DFT results

Calculations on 2H-Se2V in P63/mmc, No. 194 with N12 yield a largest spin moment on one atom of 0.694 μB.

With MS-B86bl, we obtain for SrPuO4 in R-3m a largest spin moment on one atom of 2.541 μB.